Simulation summary

Calculations on AgTa2F12 (P-1) with r2SCAN+rVV10 yield a gap slope with pressure of -52.1 meV/GPa, a calculated gap slope with log volume of 1.09 eV, a calculated least direct gap slope with log volume of 1.04 eV, a log moment slope with log volume of 0.03 and a hydrostatic bulk modulus of 20.9 GPa.

Calculations on PtTeSe$_{4}$ (#12) with r2SCAN+rVV10 yield a gap slope with pressure of -83.8 meV/GPa, a calculated gap slope with log volume of 2.56 eV, a calculated least direct gap slope with log volume of 2.88 eV and a hydrostatic bulk modulus of 30.6 GPa.

Calculations on Cu$_{2}$Bi$_{5}$Cs$_{3}$S$_{10}$ (#58) with r2SCAN+rVV10 yield a gap slope with pressure of 33.3 meV/GPa, a calculated gap slope with log volume of -1.13 eV and a hydrostatic bulk modulus of 33.9 GPa.

Calculations on C12H12BiBr3N2 (P-1) with r2SCAN+rVV10 yield a gap slope with pressure of -115 meV/GPa, a calculated gap slope with log volume of 1.21 eV, a calculated least direct gap slope with log volume of 1.21 eV and a hydrostatic bulk modulus of 10.5 GPa.

With r2SCAN+U, we obtain for Mg2NiO3 (Immm) a gap slope with pressure of 10.6 meV/GPa, a calculated gap slope with log volume of -1.91 eV, a calculated least direct gap slope with log volume of -2.10 eV, a log moment slope with log volume of 0.03 and a hydrostatic bulk modulus of 180 GPa.

With r2SCAN+rVV10, we obtain for Zr$_{2}$Te$_{4}$O$_{11}$Br$_{2}$ (#2) a gap slope with pressure of -44.8 meV/GPa, a calculated gap slope with log volume of 1.34 eV, a calculated least direct gap slope with log volume of 1.65 eV and a hydrostatic bulk modulus of 29.8 GPa.

With r2SCAN, we obtain for HfAg$_{2}$F$_{7}$ (#15) a gap slope with pressure of -7.0 meV/GPa, a calculated gap slope with log volume of 0.44 eV, a calculated least direct gap slope with log volume of -0.56 eV, a log moment slope with log volume of 0.06 and a hydrostatic bulk modulus of 62.9 GPa.

With r2SCAN+rVV10, we obtain for Ag$_{2}$BaSiSe$_{2}$S$_{2}$ (#42) a gap slope with pressure of -13.3 meV/GPa, a calculated gap slope with log volume of 0.64 eV, a calculated least direct gap slope with log volume of 3.40 eV and a hydrostatic bulk modulus of 48.5 GPa.